{"compound": "InGaZnO₄ in a low-density amorphous state at 4.75 g/cm³", "system": "In atom (bonded to 5 O at 2.03 to 2.31 Å), defect-free, melt-quenched sample 7", "method": "r2SCAN with semicore states", "remark": "such values missed their lab check, which had only other elements; a learned potential made the glass", "¹¹⁵In nuclear quadrupole coupling constant (C_Q) [MHz]": -436}